DFT results

Task: estimate the ωB97M-V/SMD//B3LYP-D4 result for the third transition state in the aqueous cleavage of the Si-N bond of Si(OH)2-NH in the ring Si(OH)2NH(SiH2NH)3 (a cluster model of silicon nitride) by acid hydrolysis with H3O⁺ (3 further explicit waters, etchant at 1 mol/L, associative path; at this point: Si-N breaks).
Answer: bond order (Wiberg) of the Si–N linkage to the departing fragment 0.24, charge of the central Si in Knizia's intrinsic atomic orbital scheme 1.84 e and leaving-nitrogen IAO charge -0.97 e